{"compound": "Li4O(OH)2", "space_group": "I4/mmm", "method": "r2SCAN", "net magnetic moment [μB per atom]": 0.00}
{"compound": "IrZnGa", "space_group": "Pnma", "method": "r2SCAN", "density [g/cm³]": 12.82, "energy above competing phases [meV/atom]": 65, "cohesive energy [eV/atom]": 4.16, "states at Fermi level [per eV per atom]": 0.30}